At the DD-r2SCAN level, B on C's site next to a vacancy of C in 4H-SiC (P63mc) (in its lowest form at each charge) (remark: not checked against measurements) shows a relaxation volume for q = -1, E$_{F}$ at the VBM of 2.9 Å³, a relaxation volume of the defect with charge -1, electron chemical potential at the CBM of 2.4 Å³, a formation energy shift per percent of tensile biaxial (001) strain, q = -1, at E$_{F}$ = E$_{V}$ of -18 meV/%, a strain derivative of the defect formation energy for uniaxial stress along [100] (tensile strain positive), charge state -1, E$_{F}$ at the VBM, minimum over defect orientations of -88 meV/% and a max. dE_f/dε over orientations (uniaxial stress ∥ [100], tensile ε > 0, q = -1, E$_{F}$ = E$_{VBM}$) of 138 meV/%.

At the HSE06 level, the (Sn$_{\mathrm{In}}$ + V$_{\mathrm{In}}$) complex in IGZO (InGaZnO$_{4}$) (P2/m) (chemically ordered cations, lowest-energy relaxed structure in each charge state) (remark: not checked against measurements) shows a relaxation volume for q = -1, E$_{F}$ at the VBM of -0.4 Å³ and a relaxation volume of the defect with charge -1, electron chemical potential at the CBM of -4.1 Å³.

At the DD-r2SCAN level, the (F$_{\mathrm{O}}$ + V$_{\mathrm{Al}}$) complex in θ-alumina (C2/m) (lowest-energy structure taken separately for each charge) (remark: not checked against measurements) shows a defect relaxation volume for q = 0 of -1.4 Å³.

At the DD-r2SCAN level, Au$_{\mathrm{i}}$ in monoclinic hafnium oxide (P2$_{1}$/c) (lowest-energy structure taken separately for each charge) (remark: not checked against measurements) shows a relaxation volume for q = +1, E$_{F}$ at the VBM of 11.5 Å³, a relaxation volume of the defect with charge +1, electron chemical potential at the CBM of 12.7 Å³, a formation energy shift per percent of tensile biaxial (001) strain, q = +1, at E$_{F}$ = E$_{V}$ of -219 meV/% and a strain coefficient of the formation energy for uniaxial stress along [100], tension positive, charge state q = +1, E$_{F}$ = VBM of -41 meV/%.

At the DD-r2SCAN level, Tc$_{\mathrm{Si}}$ in silicon (Si) (lowest-energy structure taken separately for each charge) shows a defect relaxation volume for q = 0 of 1.2 Å³, a lower bound over defect orientations of the formation energy change per unit tensile biaxial strain in the (001) plane, defect charge 0 of -17 meV/%, a largest (most positive or least negative) strain derivative of the formation energy among defect orientations, (001) biaxial tension, q = 0 of 7 meV/%, a lowest slope of formation energy vs. tensile strain among defect orientations, uniaxial stress along [110], charge 0 of -8 meV/% and a rate of change of the formation energy with uniaxial-stress tensile strain along [110], q = 0, highest value over orientations of 3 meV/%.

At the r2SCAN level, Ge$_{\mathrm{i}}$ in aluminum nitride (AlN) (in the energetically most favorable arrangement on its migration route) (remark: a rival form or path lies close; not checked against measurements) shows a defect relaxation volume for q = 0 of 23.6 Å³.

According to HSE06, W$_{\mathrm{Ga}}$ in gallium nitride (GaN) (lowest-energy structure taken separately for each charge) (remark: not checked against measurements) has a relaxation volume for q = +2, E$_{F}$ at the VBM of 6.1 Å³, a relaxation volume of the defect with charge +2, electron chemical potential at the CBM of 18.3 Å³, a formation energy shift per percent of tensile biaxial (001) strain, q = +2, at E$_{F}$ = E$_{V}$ of -193 meV/%, a strain derivative of the defect formation energy for uniaxial stress along [100] (tensile strain positive), charge state +2, E$_{F}$ at the VBM, minimum over defect orientations of -79 meV/% and a max. dE_f/dε over orientations (uniaxial stress ∥ [100], tensile ε > 0, q = +2, E$_{F}$ = E$_{VBM}$) of -59 meV/%.

According to HSE06, the (C$_{\mathrm{O}}$ + C$_{\mathrm{O}}$) complex in m-zirconia (lowest-energy structure taken separately for each charge) (remark: not checked against measurements) has a defect relaxation volume for q = 0 of 8.6 Å³, a slope of the defect formation energy versus biaxial strain in the (001) plane (tensile positive) for charge state 0 of -53 meV/% and a strain derivative of the defect formation energy under uniaxial tension along [100], charge state 0 of 16 meV/%.

At the DD-r2SCAN level, the (F$_{\mathrm{O}}$ + H$_{\mathrm{i}}$) complex in alpha-quartz silica (P3$_{2}$21) (lowest-energy structure taken separately for each charge) (remark: the pair may not be bound; not checked against measurements) shows a relaxation volume for q = -2, E$_{F}$ at the VBM of 17.4 Å³, a relaxation volume of the defect with charge -2, electron chemical potential at the CBM of -24.0 Å³, a formation energy shift per percent of tensile biaxial (001) strain, q = -2, at E$_{F}$ = E$_{V}$ of -72 meV/%, a strain derivative of the defect formation energy for uniaxial stress along [100] (tensile strain positive), charge state -2, E$_{F}$ at the VBM, minimum over defect orientations of -31 meV/% and a max. dE_f/dε over orientations (uniaxial stress ∥ [100], tensile ε > 0, q = -2, E$_{F}$ = E$_{VBM}$) of -29 meV/%.

According to HSE06, Br$_{\mathrm{i}}$ in diamond (carbon) (in the energetically most favorable arrangement on its migration route) (remark: the same calculation in r2SCAN missed its lab check) has a relaxation volume for q = +1, E$_{F}$ at the VBM of 22.4 Å³ and a relaxation volume of the defect with charge +1, electron chemical potential at the CBM of 23.3 Å³.

At the HSE06 level, Y$_{\mathrm{Ga}}$ in β-gallium oxide (lowest-energy structure taken separately for each charge) (remark: not checked against measurements) shows a defect relaxation volume for q = 0 of 12.9 Å³, a slope of the defect formation energy versus biaxial strain in the (001) plane (tensile positive) for charge state 0 of -231 meV/% and a strain derivative of the defect formation energy under uniaxial tension along [100], charge state 0 of -48 meV/%.

According to HSE06, interstitial B in HfZrO4 (Pc) (an ordered alloy, in the lowest form on its migration path) (remark: a rival form or path lies close; not checked against measurements) has a relaxation volume for q = +3, E$_{F}$ at the VBM of 9.5 Å³ and a relaxation volume of the defect with charge +3, electron chemical potential at the CBM of 14.7 Å³.

At the PBEsol level, Mn on Ti's site next to a vacancy of Ti in C54 TiSi2 (Fddd) (in the lowest form on its migration path) (remark: a rival form or path lies close; not checked against measurements) shows a trace of the relaxation volume tensor of -12.5 Å³.

At the PBEsol level, B$_{\mathrm{i}}$ in α-quartz germanium dioxide (P3$_{1}$21) (in the energetically most favorable arrangement on its migration route) (remark: not checked against measurements) shows a relaxation volume for q = +1, E$_{F}$ at the VBM of 13.4 Å³ and a relaxation volume of the defect with charge +1, electron chemical potential at the CBM of 18.3 Å³.

According to r2SCAN, V_Ge at the Lomer dislocation core in germanium (Ge) (Fd$\bar{3}$m) (Burgers vector 1/2⟨110⟩, line along ⟨110⟩, glide plane (001), core structure: 5/7 ring, one defect per 16.1 Å of line) (remark: the crystal between the cell's cores is strongly sheared) has a defect-induced volume change upon relaxation in the bulk, charge 0 of -21.6 Å³.